First-principles data

Formula & Space group & System & Theory & Bond length d of the most stretched Ta–Ta pair at a shear strain of 0% [angstrom] & Bond length d of the most stretched Ta–Ta pair at a shear strain of 1.4% [angstrom] & Bond length d of the most stretched Ta–Ta pair at a shear strain of 3.5% [angstrom] & Bond length d of the most stretched Ta–Ta pair at a shear strain of 7% [angstrom] & Bond length d of the most stretched Ta–Ta pair at a shear strain of 10.5% [angstrom] & Bond length d of the most stretched Ta–Ta pair at a shear strain of 14% [angstrom] \\
\hline
Ta & Im-3m & under a constant hydrostatic tension of 2 GPa, in shear on (112) along [-1-11], other stresses relaxed, stress and strain counted from the hydrostatic state & r2SCAN & 3.314 & 3.339 & 3.376 & 3.438 & 3.501 & 3.555 \\